Computed values

- gaseous GaH2(NHMe), name: dihydrido(methylamido)gallium: ωB97M-V//ωB97X-D3(BJ) E(cation//cation) − E(cation//neutral) -0.46 eV
- clean Ru(0001), reaction Hf(NMe2)4 → C8H23HfN4* + H* (by C-H scission; Hf(NMe2)4 = tetrakis(dimethylamido)hafnium) at a full inhibitor layer of N,N-dimethylaniline (bound by PhNMe2 → C8H10N* + ½ H2; 1.9 per nm²), less one molecule per cell,, cell footprint 1.57 nm²: r2SCAN+rVV10 (remark: not checked against measurements) E_TS relative to the separated reactants -2.11 eV, activation energy from the adsorbed state 0.38 eV, ΔE_TS, inhibited minus uninhibited surface, each at its best site 1.46 eV, reaction energy to the adsorbed products, relative to the separated reactants -2.79 eV
- hafnium carbide in Fm-3m, neutral missing carbon atom: optB86b-vdW on r2SCAN geometries (remark: not checked against measurements) formation energy referenced to diamond 1.42 eV
- lithium tantalate in R3c, LiNbO3 prototype, fully relaxed shear in the (0001)[-1100] slip system: r2SCAN lowest Christoffel eigenvalue ρv² over all propagation directions at 10.5% shear strain 44.7 GPa, lowest Christoffel eigenvalue ρv² over all propagation directions at 14% shear strain 25.1 GPa
- monoclinic hafnia in P21/c, tungsten on the hafnium site, charge 0, spin 1, about C1 symmetry, nucleus: O with 2 Hf at 2.04 to 2.11 Å and 1 W at 2.06 Å, 2.06 Å from the atom with the most spin: HSE06 ¹⁷O isotropic hyperfine coupling constant 2.17 MHz, anisotropic ¹⁷O hyperfine coupling constant b (A∥ = a + 2b) -3.13 MHz, ¹⁷O quadrupole coupling constant -2.92 MHz, η 0.35, atomic spin population (Voronoi partitioning) 0.086 electrons, p-orbital spin population in the atom's PAW sphere 0.026 electrons
- O vacancy near the SiO2/strained-Si0.75Ge0.25(110) interface, strain set by Si, at a depth of 0.6 Å in amorphous SiO2 from interface 2, 2-fold coordinated by Si: TASK (remark: one site in one model; not converged with the cell's size; the same calculation in HSE06 missed its lab check) effective correlation energy U (negative for negative-U behavior), charge state +1 -2.59 eV
- gas-phase reaction [Mo(OMe)4]2 → 2 Mo(OMe)4: a collision-limit estimate on ωB97M(2)//PBE0-D3(BJ) (remark: not checked against measurements; a ground state's spin is unsure) maximum possible log10 k∞ at 200 °C, k∞ in s⁻¹ 0.6, maximum possible log10 k∞ at 300 °C, k∞ in s⁻¹ 3.7, maximum possible log10 k∞ at 400 °C, k∞ in s⁻¹ 5.9
- initially pristine α-MoO3(010) with HF adsorbed at 10.8 nm⁻², removal of one surface atom as H2O(g), simulation cell with a 1.29 nm² cross-section parallel to the surface: HSE06//r2SCAN+rVV10 (remark: not checked against measurements; a rebuilt layer, which a real surface needn't reach; an upper bound; the slab may be too thin) minimum removal energy over the sites sampled, any ligands coming from the surface 0.72 eV
- hydroxylated α-quartz SiO2(0001) (9.7 geminal silanols/nm²), etch step (*O)2Si(OH)2 + H2O(g) → (*O)Si(OH)3 + *OH (H2O breaking the Si-O back bond, with a neighbouring group of the surface as the proton's relay), computational cell spanning 1.44 nm² in the surface plane: HSE06-D3(BJ)//r2SCAN+rVV10 with a CCSD(T) cluster correction (remark: not checked against measurements) reactant adsorption energy (negative if bound) -0.47 eV, product energy minus the sum of the isolated reactant energies 0.97 eV
- gas-phase DI channel e⁻ + MoO2Br2 → 2e⁻ + MoO2Br⁺ + Br: B2GP-PLYP-D3(BJ)//ωB97X-D3(BJ) (remark: not checked against measurements) 0 K thermochemical limit for the reaction 12.73 eV
- the reaction SiCl2* → SiCl* + Cl* on Si-terminated IrSi(011) (axes b < a < c): harmonic transition-state theory on r2SCAN+rVV10//rev-vdW-DF2 (remark: the same calculation in rev-vdW-DF2 missed its lab check on barriers) 200 °C forward rate constant, log10(k/s⁻¹) 8.7, 300 °C forward rate constant, log10(k/s⁻¹) 9.4, 400 °C forward rate constant, log10(k/s⁻¹) 10.0, 300 °C reverse rate constant per site at unit coverages, log10(k/s⁻¹) 8.9, log10 of the reaction probability per gas-surface collision at 300 °C 0.0
- β-Si3N4(0001) with 6.0 NH2 and 6.0 NH per nm², C atom (bonded to 2 H, C and Zn; one of 2 alike) of intact adsorbed ZnEt2, coverage 0.67 per nm²: r2SCAN+rVV10 C–H bond length 1.10 Å, C-C bond distance 1.54 Å, C–Zn bond length 1.97 Å, height above the topmost non-hydrogen atom of the adsorbate-free surface 2.4 Å